Relaxed structures from a DFT study of CoH(PF3)4 adsorbed on Co/Si-terminated CoSi(100) precovered with 6.4 Cl per nm²

They can include metastable forms and reference structures, such as a clean host or a free molecule. Learned potentials proposed many of the starting structures, and made any amorphous part.

A slab (Cl10Co65F12HP4Si64), relaxed in rev-vdW-DF2 with the first 64 atoms held:
156
Lattice="12.4992 0 0 0 12.4992 0 0 0 30" pbc="T T F"
Co 0 2.219 6
Co 6.25 2.219 6
Co 3.125 5.344 6
Co 9.374 5.344 6
Co 0 8.469 6
Co 6.25 8.469 6
Co 3.125 11.594 6
Co 9.374 11.594 6
Si 0.983 0 6.055
Si 7.232 0 6.055
Si 4.107 3.125 6.055
Si 10.357 3.125 6.055
Si 0.983 6.25 6.055
Si 7.232 6.25 6.055
Si 4.107 9.374 6.055
Si 10.357 9.374 6.055
Si 4.687 0.58 6.874
Si 10.937 0.58 6.874
Co 2.468 1.562 6.929
Co 8.718 1.562 6.929
Si 1.562 3.704 6.874
Si 7.812 3.704 6.874
Co 5.593 4.687 6.929
Co 11.842 4.687 6.929
Si 4.687 6.829 6.874
Si 10.937 6.829 6.874
Co 2.468 7.812 6.929
Co 8.718 7.812 6.929
Si 1.562 9.954 6.874
Si 7.812 9.954 6.874
Co 5.593 10.937 6.929
Co 11.842 10.937 6.929
Co 4.687 2.468 8.21
Co 10.937 2.468 8.21
Co 1.562 5.593 8.21
Co 7.812 5.593 8.21
Co 4.687 8.718 8.21
Co 10.937 8.718 8.21
Co 1.562 11.842 8.21
Co 7.812 11.842 8.21
Si 0.58 1.562 8.264
Si 6.829 1.562 8.264
Si 3.704 4.687 8.264
Si 9.954 4.687 8.264
Si 0.58 7.812 8.264
Si 6.829 7.812 8.264
Si 3.704 10.937 8.264
Si 9.954 10.937 8.264
Co 5.344 0 9.139
Co 11.594 0 9.139
Si 3.125 0.983 9.084
Si 9.374 0.983 9.084
Co 2.219 3.125 9.139
Co 8.469 3.125 9.139
Si 0 4.107 9.084
Si 6.25 4.107 9.084
Co 5.344 6.25 9.139
Co 11.594 6.25 9.139
Si 3.125 7.232 9.084
Si 9.374 7.232 9.084
Co 2.219 9.374 9.139
Co 8.469 9.374 9.139
Si 0 10.357 9.084
Si 6.25 10.357 9.084
Co 0.022 2.215 10.412
Co 6.271 2.213 10.411
Co 3.142 5.359 10.409
Co 9.393 5.358 10.408
Co 0.011 8.477 10.425
Co 6.262 8.477 10.425
Co 3.146 11.589 10.419
Co 9.395 11.587 10.419
Si 4.113 3.12 10.467
Si 10.363 3.121 10.468
Si 0.983 6.254 10.485
Si 7.233 6.253 10.483
Si 4.111 9.358 10.517
Si 10.359 9.357 10.52
Si 0.992 12.484 10.471
Si 7.241 12.48 10.473
Si 4.705 0.551 11.317
Si 10.953 0.551 11.316
Co 2.49 1.52 11.317
Co 8.738 1.516 11.317
Si 1.584 3.679 11.3
Si 7.833 3.675 11.297
Co 5.598 4.644 11.323
Co 11.851 4.646 11.326
Si 4.695 6.812 11.343
Si 10.946 6.813 11.345
Si 1.571 9.927 11.328
Si 7.823 9.924 11.333
Co 5.598 10.928 11.339
Co 11.845 10.928 11.341
Co 2.497 7.784 11.351
Co 8.749 7.782 11.353
Co 4.711 2.472 12.547
Co 10.962 2.473 12.547
Co 7.832 5.583 12.545
Co 1.584 5.59 12.552
Co 1.609 11.857 12.566
Co 7.857 11.851 12.572
Si 0.566 1.535 12.747
Si 6.812 1.529 12.748
Co 4.734 8.739 12.659
Co 10.983 8.739 12.666
Si 3.678 4.687 12.767
Si 9.929 4.684 12.763
Si 0.594 7.756 12.792
Si 6.842 7.753 12.783
Si 3.728 10.903 12.847
Si 9.973 10.899 12.86
Co 2.217 3.035 13.418
Co 8.466 3.032 13.413
Co 5.364 6.152 13.425
Co 11.611 6.155 13.431
Co 2.245 9.277 13.44
Si 3.236 0.902 13.534
Si 9.483 0.9 13.532
Si 0.133 4.008 13.538
Si 6.38 4.001 13.532
Co 8.488 9.268 13.454
Co 5.371 12.39 13.541
Co 11.62 12.397 13.531
Si 0.09 10.303 13.555
Si 6.338 10.295 13.564
Si 3.265 7.158 13.74
Si 9.506 7.151 13.739
Cl 2.533 1.823 15.407
Cl 8.775 1.832 15.4
Cl 5.626 4.821 15.416
Cl 11.89 4.843 15.424
Cl 7.394 9.713 15.434
Cl 1.203 9.785 15.418
Cl 11.855 0.282 15.645
Cl 5.553 0.18 15.666
Cl 8.879 6.607 15.683
Cl 2.723 6.735 15.737
F 10.624 9.193 16.533
H 11.698 11.34 17.691
F 8.863 11.963 17.691
F 12.236 7.998 17.808
P 11.094 9.067 18.041
F 2.007 10.905 18.364
F 9.98 8.06 18.538
F 10.207 1.191 18.607
F 1.107 0.561 18.76
P 9.886 12.17 18.877
Co 11.438 10.822 19.067
P 0.854 11.572 19.212
F 8.832 12.373 20.037
F 1.612 11.628 20.598
P 11.154 10.172 21.016
F 9.783 9.513 21.411
F 12.115 9.072 21.604
F 11.258 11.212 22.19

A slab (Cl10Co65F12HP4Si64), relaxed in rev-vdW-DF2 with the first 64 atoms held:
156
Lattice="12.4992 0 0 0 12.4992 0 0 0 30" pbc="T T F"
Co 0 2.219 6
Co 6.25 2.219 6
Co 3.125 5.344 6
Co 9.374 5.344 6
Co 0 8.469 6
Co 6.25 8.469 6
Co 3.125 11.594 6
Co 9.374 11.594 6
Si 0.983 0 6.055
Si 7.232 0 6.055
Si 4.107 3.125 6.055
Si 10.357 3.125 6.055
Si 0.983 6.25 6.055
Si 7.232 6.25 6.055
Si 4.107 9.374 6.055
Si 10.357 9.374 6.055
Si 4.687 0.58 6.874
Si 10.937 0.58 6.874
Co 2.468 1.562 6.929
Co 8.718 1.562 6.929
Si 1.562 3.704 6.874
Si 7.812 3.704 6.874
Co 5.593 4.687 6.929
Co 11.842 4.687 6.929
Si 4.687 6.829 6.874
Si 10.937 6.829 6.874
Co 2.468 7.812 6.929
Co 8.718 7.812 6.929
Si 1.562 9.954 6.874
Si 7.812 9.954 6.874
Co 5.593 10.937 6.929
Co 11.842 10.937 6.929
Co 4.687 2.468 8.21
Co 10.937 2.468 8.21
Co 1.562 5.593 8.21
Co 7.812 5.593 8.21
Co 4.687 8.718 8.21
Co 10.937 8.718 8.21
Co 1.562 11.842 8.21
Co 7.812 11.842 8.21
Si 0.58 1.562 8.264
Si 6.829 1.562 8.264
Si 3.704 4.687 8.264
Si 9.954 4.687 8.264
Si 0.58 7.812 8.264
Si 6.829 7.812 8.264
Si 3.704 10.937 8.264
Si 9.954 10.937 8.264
Co 5.344 0 9.139
Co 11.594 0 9.139
Si 3.125 0.983 9.084
Si 9.374 0.983 9.084
Co 2.219 3.125 9.139
Co 8.469 3.125 9.139
Si 0 4.107 9.084
Si 6.25 4.107 9.084
Co 5.344 6.25 9.139
Co 11.594 6.25 9.139
Si 3.125 7.232 9.084
Si 9.374 7.232 9.084
Co 2.219 9.374 9.139
Co 8.469 9.374 9.139
Si 0 10.357 9.084
Si 6.25 10.357 9.084
Co 0.022 2.215 10.412
Co 6.271 2.213 10.411
Co 3.142 5.359 10.41
Co 9.393 5.359 10.409
Co 0.011 8.478 10.426
Co 6.262 8.478 10.425
Co 3.146 11.589 10.419
Co 9.395 11.588 10.419
Si 4.113 3.121 10.467
Si 10.363 3.121 10.468
Si 0.983 6.254 10.485
Si 7.233 6.253 10.483
Si 4.11 9.358 10.517
Si 10.359 9.358 10.52
Si 0.992 12.484 10.472
Si 7.241 12.48 10.473
Si 4.705 0.552 11.317
Si 10.953 0.552 11.316
Co 2.49 1.52 11.317
Co 8.738 1.516 11.317
Si 1.585 3.679 11.3
Si 7.833 3.676 11.297
Co 5.599 4.645 11.323
Co 11.851 4.647 11.326
Si 4.695 6.812 11.343
Si 10.946 6.813 11.345
Si 1.571 9.927 11.328
Si 7.823 9.924 11.333
Co 5.597 10.928 11.339
Co 11.845 10.928 11.341
Co 2.497 7.785 11.351
Co 8.748 7.783 11.352
Co 4.711 2.473 12.547
Co 10.962 2.473 12.547
Co 7.833 5.584 12.546
Co 1.585 5.59 12.552
Co 1.609 11.857 12.567
Co 7.856 11.851 12.572
Si 0.566 1.536 12.746
Si 6.813 1.53 12.748
Co 4.733 8.74 12.659
Co 10.983 8.739 12.665
Si 3.678 4.688 12.768
Si 9.929 4.685 12.764
Si 0.594 7.756 12.792
Si 6.842 7.754 12.783
Si 3.727 10.903 12.848
Si 9.973 10.899 12.86
Co 2.217 3.035 13.418
Co 8.466 3.034 13.413
Co 5.365 6.153 13.426
Co 11.613 6.155 13.43
Co 2.244 9.277 13.442
Si 3.236 0.903 13.534
Si 9.483 0.9 13.531
Si 0.134 4.008 13.538
Si 6.381 4.003 13.533
Co 8.487 9.269 13.454
Co 5.371 12.392 13.54
Co 11.619 12.398 13.531
Si 0.089 10.304 13.556
Si 6.337 10.296 13.563
Si 3.266 7.158 13.741
Si 9.507 7.152 13.74
Cl 2.534 1.825 15.407
Cl 8.776 1.832 15.399
Cl 5.63 4.825 15.418
Cl 11.892 4.841 15.424
Cl 7.389 9.715 15.434
Cl 1.194 9.779 15.419
Cl 11.859 0.294 15.643
Cl 5.555 0.185 15.664
Cl 8.903 6.628 15.695
Cl 2.723 6.734 15.738
F 10.542 9.355 16.546
H 11.633 11.46 17.737
F 12.094 8.102 17.836
F 8.766 12.117 17.813
P 10.981 9.204 18.06
F 1.931 10.944 18.392
F 9.828 8.231 18.531
F 10.202 1.328 18.615
F 1.094 0.622 18.803
P 9.848 12.326 18.946
Co 11.367 10.939 19.109
P 0.801 11.638 19.249
F 8.852 0.097 20.145
F 1.568 11.666 20.631
P 11.078 10.271 21.052
F 9.691 9.647 21.449
F 12.011 9.138 21.619
F 11.218 11.294 22.238

A slab (Cl10Co65F12HP4Si64), relaxed in rev-vdW-DF2 with the first 64 atoms held:
156
Lattice="12.4992 0 0 0 12.4992 0 0 0 30" pbc="T T F"
Co 0 2.219 6
Co 6.25 2.219 6
Co 3.125 5.344 6
Co 9.374 5.344 6
Co 0 8.469 6
Co 6.25 8.469 6
Co 3.125 11.594 6
Co 9.374 11.594 6
Si 0.983 0 6.055
Si 7.232 0 6.055
Si 4.107 3.125 6.055
Si 10.357 3.125 6.055
Si 0.983 6.25 6.055
Si 7.232 6.25 6.055
Si 4.107 9.374 6.055
Si 10.357 9.374 6.055
Si 4.687 0.58 6.874
Si 10.937 0.58 6.874
Co 2.468 1.562 6.929
Co 8.718 1.562 6.929
Si 1.562 3.704 6.874
Si 7.812 3.704 6.874
Co 5.593 4.687 6.929
Co 11.842 4.687 6.929
Si 4.687 6.829 6.874
Si 10.937 6.829 6.874
Co 2.468 7.812 6.929
Co 8.718 7.812 6.929
Si 1.562 9.954 6.874
Si 7.812 9.954 6.874
Co 5.593 10.937 6.929
Co 11.842 10.937 6.929
Co 4.687 2.468 8.21
Co 10.937 2.468 8.21
Co 1.562 5.593 8.21
Co 7.812 5.593 8.21
Co 4.687 8.718 8.21
Co 10.937 8.718 8.21
Co 1.562 11.842 8.21
Co 7.812 11.842 8.21
Si 0.58 1.562 8.264
Si 6.829 1.562 8.264
Si 3.704 4.687 8.264
Si 9.954 4.687 8.264
Si 0.58 7.812 8.264
Si 6.829 7.812 8.264
Si 3.704 10.937 8.264
Si 9.954 10.937 8.264
Co 5.344 0 9.139
Co 11.594 0 9.139
Si 3.125 0.983 9.084
Si 9.374 0.983 9.084
Co 2.219 3.125 9.139
Co 8.469 3.125 9.139
Si 0 4.107 9.084
Si 6.25 4.107 9.084
Co 5.344 6.25 9.139
Co 11.594 6.25 9.139
Si 3.125 7.232 9.084
Si 9.374 7.232 9.084
Co 2.219 9.374 9.139
Co 8.469 9.374 9.139
Si 0 10.357 9.084
Si 6.25 10.357 9.084
Co 0.022 2.215 10.412
Co 6.272 2.214 10.412
Co 3.143 5.358 10.409
Co 9.394 5.357 10.41
Co 0.01 8.477 10.425
Co 6.262 8.477 10.423
Co 3.145 11.589 10.418
Co 9.394 11.588 10.419
Si 4.114 3.121 10.468
Si 10.363 3.121 10.469
Si 0.983 6.253 10.484
Si 7.234 6.252 10.484
Si 4.11 9.358 10.514
Si 10.359 9.358 10.519
Si 0.991 12.483 10.472
Si 7.242 12.481 10.474
Si 4.705 0.553 11.317
Si 10.953 0.551 11.317
Co 2.49 1.519 11.316
Co 8.738 1.516 11.32
Si 1.585 3.679 11.3
Si 7.836 3.677 11.301
Co 5.602 4.645 11.324
Co 11.851 4.646 11.327
Si 4.695 6.811 11.342
Si 10.944 6.813 11.346
Co 2.496 7.783 11.348
Co 8.748 7.784 11.348
Si 1.571 9.926 11.327
Si 7.823 9.924 11.333
Co 5.596 10.929 11.337
Co 11.844 10.928 11.34
Co 4.712 2.475 12.548
Co 10.962 2.473 12.548
Co 1.586 5.589 12.551
Co 7.836 5.588 12.551
Co 7.856 11.85 12.573
Co 1.609 11.855 12.567
Si 0.567 1.536 12.746
Co 4.731 8.737 12.652
Co 10.98 8.739 12.665
Si 6.813 1.531 12.75
Si 3.68 4.687 12.768
Si 9.93 4.687 12.771
Si 0.593 7.756 12.789
Si 6.842 7.751 12.78
Si 3.726 10.902 12.848
Si 9.971 10.897 12.863
Co 2.219 3.034 13.417
Co 8.469 3.032 13.418
Co 5.367 6.151 13.424
Co 11.615 6.155 13.43
Co 2.244 9.274 13.439
Si 3.236 0.904 13.534
Si 9.486 0.898 13.534
Si 0.135 4.007 13.538
Si 6.385 4.005 13.535
Co 8.479 9.267 13.456
Co 5.368 12.394 13.538
Co 11.624 12.395 13.532
Si 0.088 10.299 13.552
Si 6.325 10.298 13.553
Si 3.267 7.157 13.738
Si 9.512 7.156 13.751
Cl 2.536 1.828 15.407
Cl 8.781 1.814 15.407
Cl 5.643 4.834 15.421
Cl 11.899 4.837 15.425
Cl 7.321 9.681 15.424
Cl 1.191 9.76 15.421
Cl 11.876 0.278 15.639
Cl 5.551 0.176 15.664
Cl 2.734 6.726 15.734
Cl 8.979 6.705 15.745
F 10.342 9.811 16.449
F 9.382 11.662 17.597
H 0.007 10.647 17.738
F 0.169 7.59 17.934
P 10.201 10.354 17.93
F 8.974 9.457 18.37
F 2.085 8.827 18.589
F 1.807 12.4 18.667
F 12.236 1.05 18.821
P 0.562 8.708 18.982
Co 11.912 10.42 19.082
P 0.397 12.217 19.346
F 0.732 7.766 20.24
F 0.776 0.227 20.794
P 11.078 10.199 20.967
F 10.213 8.923 21.274
F 10.07 11.289 21.489
F 12.024 10.145 22.22

A slab (Cl10Co65F12HP4Si64), relaxed in rev-vdW-DF2 with the first 64 atoms held:
156
Lattice="12.4992 0 0 0 12.4992 0 0 0 30" pbc="T T F"
Co 0 2.219 6
Co 6.25 2.219 6
Co 3.125 5.344 6
Co 9.374 5.344 6
Co 0 8.469 6
Co 6.25 8.469 6
Co 3.125 11.594 6
Co 9.374 11.594 6
Si 0.983 0 6.055
Si 7.232 0 6.055
Si 4.107 3.125 6.055
Si 10.357 3.125 6.055
Si 0.983 6.25 6.055
Si 7.232 6.25 6.055
Si 4.107 9.374 6.055
Si 10.357 9.374 6.055
Si 4.687 0.58 6.874
Si 10.937 0.58 6.874
Co 2.468 1.562 6.929
Co 8.718 1.562 6.929
Si 1.562 3.704 6.874
Si 7.812 3.704 6.874
Co 5.593 4.687 6.929
Co 11.842 4.687 6.929
Si 4.687 6.829 6.874
Si 10.937 6.829 6.874
Co 2.468 7.812 6.929
Co 8.718 7.812 6.929
Si 1.562 9.954 6.874
Si 7.812 9.954 6.874
Co 5.593 10.937 6.929
Co 11.842 10.937 6.929
Co 4.687 2.468 8.21
Co 10.937 2.468 8.21
Co 1.562 5.593 8.21
Co 7.812 5.593 8.21
Co 4.687 8.718 8.21
Co 10.937 8.718 8.21
Co 1.562 11.842 8.21
Co 7.812 11.842 8.21
Si 0.58 1.562 8.264
Si 6.829 1.562 8.264
Si 3.704 4.687 8.264
Si 9.954 4.687 8.264
Si 0.58 7.812 8.264
Si 6.829 7.812 8.264
Si 3.704 10.937 8.264
Si 9.954 10.937 8.264
Co 5.344 0 9.139
Co 11.594 0 9.139
Si 3.125 0.983 9.084
Si 9.374 0.983 9.084
Co 2.219 3.125 9.139
Co 8.469 3.125 9.139
Si 0 4.107 9.084
Si 6.25 4.107 9.084
Co 5.344 6.25 9.139
Co 11.594 6.25 9.139
Si 3.125 7.232 9.084
Si 9.374 7.232 9.084
Co 2.219 9.374 9.139
Co 8.469 9.374 9.139
Si 0 10.357 9.084
Si 6.25 10.357 9.084
Co 0.022 2.215 10.412
Co 6.272 2.214 10.412
Co 3.143 5.358 10.409
Co 9.394 5.358 10.41
Co 0.01 8.477 10.425
Co 6.262 8.478 10.423
Co 3.146 11.59 10.418
Co 9.394 11.588 10.419
Si 4.114 3.121 10.468
Si 10.363 3.121 10.469
Si 0.983 6.253 10.485
Si 7.234 6.252 10.484
Si 4.11 9.358 10.514
Si 10.359 9.358 10.519
Si 0.992 12.483 10.472
Si 7.242 12.481 10.474
Si 4.705 0.553 11.317
Si 10.953 0.551 11.317
Co 2.49 1.52 11.316
Co 8.738 1.516 11.32
Si 1.585 3.679 11.3
Si 7.836 3.677 11.301
Co 5.602 4.645 11.324
Co 11.851 4.646 11.327
Si 4.695 6.811 11.342
Si 10.944 6.813 11.346
Co 2.496 7.783 11.349
Co 8.747 7.784 11.348
Si 1.571 9.926 11.327
Si 7.823 9.924 11.333
Co 5.596 10.929 11.337
Co 11.844 10.928 11.34
Co 4.712 2.475 12.548
Co 10.962 2.473 12.548
Co 1.586 5.589 12.551
Co 7.836 5.588 12.551
Co 1.609 11.855 12.567
Co 7.856 11.85 12.573
Si 0.567 1.537 12.746
Co 4.731 8.738 12.653
Co 10.98 8.739 12.665
Si 6.813 1.531 12.75
Si 3.68 4.688 12.768
Si 9.93 4.687 12.771
Si 0.593 7.756 12.789
Si 6.843 7.752 12.78
Si 3.726 10.902 12.848
Si 9.971 10.898 12.863
Co 2.219 3.034 13.417
Co 8.469 3.032 13.418
Co 5.367 6.152 13.425
Co 11.615 6.155 13.43
Co 2.244 9.274 13.44
Si 3.236 0.904 13.534
Si 9.486 0.898 13.534
Si 0.135 4.008 13.538
Si 6.385 4.005 13.535
Co 8.479 9.268 13.456
Co 5.368 12.394 13.538
Co 11.624 12.396 13.531
Si 0.088 10.3 13.552
Si 6.326 10.298 13.554
Si 3.267 7.157 13.739
Si 9.512 7.157 13.751
Cl 2.537 1.828 15.407
Cl 8.781 1.815 15.407
Cl 5.643 4.834 15.421
Cl 11.899 4.837 15.425
Cl 7.324 9.683 15.424
Cl 1.189 9.761 15.421
Cl 11.878 0.284 15.637
Cl 5.551 0.176 15.664
Cl 2.733 6.728 15.735
Cl 8.98 6.706 15.746
F 10.351 9.82 16.463
F 9.377 11.678 17.585
H 0.008 10.701 17.74
P 10.207 10.382 17.935
F 0.202 7.642 17.973
F 8.987 9.481 18.389
F 2.107 8.912 18.596
F 1.79 12.483 18.657
F 12.206 1.111 18.802
P 0.588 8.78 19.002
Co 11.917 10.479 19.087
P 0.382 12.289 19.336
F 0.78 7.858 20.272
F 0.755 0.314 20.78
P 11.085 10.265 20.974
F 10.238 8.981 21.294
F 10.062 11.347 21.483
F 12.031 10.238 22.227
